First-principles data

TiHfSe3Te (P21/m), indium at the titanium position (InTi), sublattice concentration 1/4 by DFT-r2SCAN (remark: doubtful: it includes the strain energy of another functional's geometry) => substitution energy 2.6 eV